DFT results

compound; system; method; remark; mean energy of the Bi s level in the conduction band (above the valence band edge) [eV]; bottom of the Bi s level in the conduction band (above the valence band edge) [eV]; top of the Bi s level in the conduction band (above the valence band edge) [eV]; filling of the Bi s level in the conduction band [%]; share on Bi of the Bi s level in the conduction band [%]
hexagonal SiC (4H, P6₃mc) with 3.0×10²¹ Bi atoms/cm³ occupying 6.25% of the Si positions; periodic supercell, dopant charge state q = 0, k site next to 4 C, undoped r2SCAN cell parameters, site point group 3m, SOC not included; TASK on r2SCAN geometries; "not checked against measurements; another form is close in energy, and other methods may prefer it; its carriers are neither clearly free nor bound"; 3.36; 1.90; 4.22; 34; 34